* Zr6Si2P (space group P-62m): r2SCAN reflectance (450 nm) 41 %, reflectance (550 nm) 55 %, reflectance (633 nm) 62 %, reflectance (650 nm) 61 %
* tetragonal Ti2RuGa2 (space group P4/mbm, tetragonal): r2SCAN reflectance (450 nm) 57 %, reflectance (550 nm) 57 %, reflectance (633 nm) 55 %, reflectance (650 nm) 56 %
* trigonal YbMg2Sb2 (space group P-3m1, trigonal): r2SCAN+rVV10 reflectance (450 nm) 41 %, reflectance (550 nm) 33 %, reflectance (633 nm) 30 %, reflectance (650 nm) 31 %
* IrGa5 (space group I4/mcm): r2SCAN reflectance (450 nm) 57 %, reflectance (550 nm) 53 %, reflectance (633 nm) 48 %, reflectance (650 nm) 49 %
* tetragonal Ni2ZnGa (space group P4/mmm, tetragonal): r2SCAN reflectance (450 nm) 37 %, reflectance (550 nm) 48 %, reflectance (633 nm) 54 %, reflectance (650 nm) 55 %
* orthorhombic Y2Pd3Al5 (space group Ibam, orthorhombic): r2SCAN reflectance (450 nm) 42 %, reflectance (550 nm) 50 %, reflectance (633 nm) 53 %, reflectance (650 nm) 54 %
* La3Ru (space group Pnma): r2SCAN reflectance (450 nm) 56 %, reflectance (550 nm) 58 %, reflectance (633 nm) 58 %, reflectance (650 nm) 59 %
* hexagonal Hf5Al3N (space group P6_3/mcm, hexagonal): r2SCAN reflectance (450 nm) 45 %, reflectance (550 nm) 52 %, reflectance (633 nm) 57 %, reflectance (650 nm) 56 %
* orthorhombic Y2Ga3Sn3 (space group Pmmm, orthorhombic): r2SCAN reflectance (450 nm) 70 %, reflectance (550 nm) 71 %, reflectance (633 nm) 72 %, reflectance (650 nm) 72 %
* tetragonal MnPt5Ge (space group P4/mmm, tetragonal): r2SCAN reflectance (450 nm) 61 %, reflectance (550 nm) 60 %, reflectance (633 nm) 62 %, reflectance (650 nm) 61 %
* YRh2Zn10 (space group Fmmm): r2SCAN reflectance (450 nm) 56 %, reflectance (550 nm) 62 %, reflectance (633 nm) 65 %, reflectance (650 nm) 66 %
* tetragonal Ni6IrPt (space group P4/mmm, tetragonal): r2SCAN reflectance (450 nm) 69 %, reflectance (550 nm) 69 %, reflectance (633 nm) 69 %, reflectance (650 nm) 69 %
* rhombohedral Y8GeSi3Se4 (space group R-3m, rhombohedral): r2SCAN reflectance (450 nm) 32 %, reflectance (550 nm) 34 %, reflectance (633 nm) 38 %, reflectance (650 nm) 38 %
* Fe4Co (space group I4/mmm): r2SCAN reflectance (450 nm) 50 %, reflectance (550 nm) 52 %, reflectance (633 nm) 55 %, reflectance (650 nm) 56 %
* hexagonal GdPtP (space group P-6m2, hexagonal): r2SCAN reflectance (450 nm) 38 %, reflectance (550 nm) 43 %, reflectance (633 nm) 47 %, reflectance (650 nm) 46 %
* monoclinic Zr2BeP (space group P2_1/m, monoclinic): r2SCAN reflectance (450 nm) 43 %, reflectance (550 nm) 45 %, reflectance (633 nm) 48 %, reflectance (650 nm) 49 %
* tetragonal Mn2FeNi (space group P4mm, tetragonal): r2SCAN reflectance (450 nm) 53 %, reflectance (550 nm) 58 %, reflectance (633 nm) 66 %, reflectance (650 nm) 66 %
* hexagonal PtZnIn (space group P-62m, hexagonal): r2SCAN reflectance (450 nm) 68 %, reflectance (550 nm) 75 %, reflectance (633 nm) 80 %, reflectance (650 nm) 80 %
* monoclinic ZrSbS4 (space group C2/m, monoclinic): r2SCAN+rVV10 reflectance (450 nm) 24 %, reflectance (550 nm) 36 %, reflectance (633 nm) 32 %, reflectance (650 nm) 31 %
* hexagonal Sc6PdSi2 (space group P-62m, hexagonal): r2SCAN reflectance (450 nm) 44 %, reflectance (550 nm) 44 %, reflectance (633 nm) 41 %, reflectance (650 nm) 42 %
* ZrPd2Pt (space group Cmcm): r2SCAN reflectance (450 nm) 57 %, reflectance (550 nm) 59 %, reflectance (633 nm) 54 %, reflectance (650 nm) 53 %
* Sc2Pt4ZnSi3 (space group P-4m2): r2SCAN reflectance (450 nm) 43 %, reflectance (550 nm) 46 %, reflectance (633 nm) 51 %, reflectance (650 nm) 52 %
* AgAu4Sn (space group C2/m): r2SCAN reflectance (450 nm) 66 %, reflectance (550 nm) 76 %, reflectance (633 nm) 78 %, reflectance (650 nm) 79 %
* tetragonal Nb3VW4 (space group P4/mmm, tetragonal): r2SCAN reflectance (450 nm) 55 %, reflectance (550 nm) 56 %, reflectance (633 nm) 58 %, reflectance (650 nm) 60 %
* BaSrGa2Si2 (space group P-3m1): r2SCAN reflectance (450 nm) 41 %, reflectance (550 nm) 40 %, reflectance (633 nm) 34 %, reflectance (650 nm) 33 %
* V2MoAu (space group P4/nmm): r2SCAN reflectance (450 nm) 59 %, reflectance (550 nm) 62 %, reflectance (633 nm) 67 %, reflectance (650 nm) 67 %
* tetragonal Ba2Pd4ZnIn3 (space group P-4m2, tetragonal): r2SCAN reflectance (450 nm) 44 %, reflectance (550 nm) 62 %, reflectance (633 nm) 69 %, reflectance (650 nm) 68 %
* rhombohedral CoNi2Cu (space group R-3m, rhombohedral): r2SCAN reflectance (450 nm) 63 %, reflectance (550 nm) 64 %, reflectance (633 nm) 68 %, reflectance (650 nm) 69 %
* cubic Ba4Nb3VO12 (space group Im-3m, cubic): r2SCAN+U reflectance (450 nm) 8 %, reflectance (550 nm) 4 %, reflectance (633 nm) 13 %, reflectance (650 nm) 13 %
* tetragonal RhPdSn4 (space group P4/mmm, tetragonal): r2SCAN reflectance (450 nm) 55 %, reflectance (550 nm) 56 %, reflectance (633 nm) 57 %, reflectance (650 nm) 57 %
* tetragonal CrFeRh (space group I4mm, tetragonal): r2SCAN reflectance (450 nm) 59 %, reflectance (550 nm) 62 %, reflectance (633 nm) 66 %, reflectance (650 nm) 67 %
* PdIn2Ga3 (space group P63/mmc): r2SCAN reflectance (450 nm) 80 %, reflectance (550 nm) 83 %, reflectance (633 nm) 83 %, reflectance (650 nm) 83 %